DFT results

We ran MEAM (force field) on the (001) surface of fcc Fe (space group Fm-3m) (5.2 Å film) (remark: not the ground state) and found that its surface energy is 2.4 J/m^2. As measured, Fe (γ, Fm-3m) has a mean surface energy of 2.15 J/m² (high temperature, printed temperature unit doubtful).